compound & case & method & remark & result \\
\hline
Sn silicate Sn-O bond cleavage by HF (Sn(OH)$_3$-OSi(OH)$_3$ cluster, water as solvent) & 3 additional explicit H₂O, etchant at 1 mol L⁻¹, path starting with binding of the new group at the metal center & LC-ωPBE-D3(BJ)/SMD//B3LYP-D4 & this method missed its lab check; the change with temperature is unreliable; the metal has fewer neighbors than in many solids, so may react far more easily than its film; the metal may hold too few waters; ωB97M-V's barriers on metals are below measured ones; forms with a further bridge, which can be much lower, were left out & log10 of the Eyring rate per bond in s⁻¹ (80 °C, 1 mol/L of etchant) 5.7 \\
otherwise H-covered 4H-SiC(000-1) with bilayer steps & band of the Si-H stretch of SiH3 bonded to Si (the higher in wavenumber of 2 such; one mode per cell) at the reacting site after the step SiH4(g) → SiH3* + H* (at an atom of a step's edge and the lower terrace's nearest (bare Si and bare C); with very narrow terraces), A$_{cell}$ = 2.6 nm² & r2SCAN+rVV10 & the product may have lower forms & mean length of the stretching bonds 1.487 Å; Cartesian force constant between the bond's two atoms (along the bond) 16.4 eV/Å² \\